DFT results

* Ru3GaAl2 [Cmmm], (010) surface, 12.6 Å film: DFT-LDA electronic density of states near the Fermi level (within about 0.2 eV) 0.987 states/eV per atom
* V3Ru [Fm-3m], (110) surface, 8.4 Å film: GGA-PBEsol electronic density of states near the Fermi level (within about 0.2 eV) 1.081 states/eV per atom
* TiPd2 (001) [I4/mmm, No. 139], film 12.9 angstroms in thickness: GGA-PBEsol electronic density of states near the Fermi level (within about 0.2 eV) 0.908 states/eV per atom
* Ba4CaAg [P4/mmm, No. 123]: WC electronic density of states near the Fermi level (within about 0.2 eV) 1.156 states/eV per atom